Calculated properties

Crystal & Case & Functional & Remark & Reaction energy of the ligand's uptake [eV] \\
\hline
bare beta-Ga$_{2}$O$_{3}$(010) & reaction Ga(dmae)* + Hdmae(g) → Ga(dmae)2* + H* (on O) (dmae = 2-dimethylaminoethoxide) at a top Ga atom (originally bonded to 3 O), 1.37 nm² cell & HSE06-D3(BJ)//r²SCAN+rVV10 & not checked against measurements; the surface is metastable, as it has a lower form & -2.96 \\
fluorinated monoclinic ZrO2(-111), with 18.0 F per nm² & reaction Zr* + F* + CH4(g) → Zr(CH3)* + HF(g) at a top Zr atom (originally bonded to 6 F; already out on the surface, 6.4 Å from its lattice site), in a rebuilt form of the surface, 1.33 nm² cell & HSE06-D3(BJ)//r²SCAN+rVV10 & not checked against measurements; includes a rearrangement of the surface; the surface has many rebuilt forms, and lower ones may exist; the surface is metastable, as it has a lower form & 2.52 \\
β-phase ZrF$_{4}$(100) with a single added ZrF$_{4}$ unit & reaction ZrBr* + F* + HBr(g) → ZrBr2* + HF(g) at the added Zr atom (originally bonded to 6 F), 1.54 nm² cell & ωB97M-V//r²SCAN+rVV10 & not checked against measurements & 0.23 \\
MnCl2(10-14) & reaction Mn* + Cl* + H2(g) → MnH* + HCl(g) at a top Mn atom (originally bonded to 5 Cl), 1.58 nm² cell & r²SCAN+rVV10 & not checked against measurements & 2.04 \\